When trigonal Ga₃AlAs₄ (P3m1) is calculated with PBE0@PBE, the theoretical E_gap is 2.1 eV. Measurements on Ga0.75Al0.25As (alloy, F-43m) find a band gap of 1.81 eV (film, 300 K, direct, reflectivity).